DFT (r2SCAN) predicts that intermetallic AcAg$_2$Cd$_8$Tl (#141) has a formation energy of -0.19 eV/atom.
DFT (r2SCAN) gives In$_2$AgPN$_4$ (#31) a formation energy of -0.18 eV/atom.